Simulation summary

tetragonal Zr4PtGa [#97] by PBEsol → wavenumber of the lowest-lying optical phonon at the Brillouin zone centre (negative if imaginary) 73.28 1/cm
orthorhombic GaAl4P2As3 [#44] by PET-OMat-S (machine-learned potential) → wavenumber of the lowest-lying optical phonon at the Brillouin zone centre (negative if imaginary) 68.40 1/cm
tetragonal Cu2ZnI4 [#121] by PET-MAD-S 1.6 (machine-learned potential) → wavenumber of the lowest-lying optical phonon at the Brillouin zone centre (negative if imaginary) 52.38 1/cm
hexagonal LaCuGa [#189] by PET-OMAD-S (machine-learned potential) → wavenumber of the lowest-lying optical phonon at the Brillouin zone centre (negative if imaginary) 68.24 1/cm
Sr2Ca2Bi2S [I4/mmm] by PBEsol → wavenumber of the lowest-lying optical phonon at the Brillouin zone centre (negative if imaginary) 49.07 1/cm
SrMg2Ag [Cmcm] by PET-OMAD-S (machine-learned potential) → wavenumber of the lowest-lying optical phonon at the Brillouin zone centre (negative if imaginary) 61.18 1/cm
tetragonal MnFe2Ni3 [#129] by PBEsol → wavenumber of the lowest-lying optical phonon at the Brillouin zone centre (negative if imaginary) 117.2 1/cm
orthorhombic CuZn3Ga [#63] by PBEsol → wavenumber of the lowest-lying optical phonon at the Brillouin zone centre (negative if imaginary) 51.91 1/cm
CoNi4 [C2/m] by MEAM (force field) → wavenumber of the lowest-lying optical phonon at the Brillouin zone centre (negative if imaginary) 176.6 1/cm
Ti2VSi2Ge [Cmmm] by PET-MAD-S 1.6 (machine-learned potential) → wavenumber of the lowest-lying optical phonon at the Brillouin zone centre (negative if imaginary) 40.29 1/cm
Li2PdBr6 [P-31m] by vdW-DF2 → wavenumber of the lowest-lying optical phonon at the Brillouin zone centre (negative if imaginary) 46.70 1/cm
monoclinic W7Mo5 [#12] by PBEsol → wavenumber of the lowest-lying optical phonon at the Brillouin zone centre (negative if imaginary) 101.2 1/cm